Computed values

Formula; Space group; System; Functional; Strain energy [meV/atom]; Mean biaxial stress (tension positive) [GPa]
Ga3AsSb2; Imm2; +2.4% biaxial strain in the (001) plane; DFT-PBEsol; 7.736; 1.967
monoclinic Sb₄Te₃Se₃; #8; -2.25% biaxial strain in the (001) plane; PET-OMAD-S (machine-learned potential); 3.991; -1.036